DFT results

intermetallic SrPtZn (P4/nmm, no. 129) was studied in r2SCAN+rVV10, where its formation energy from the elements equals -0.7 eV per atom.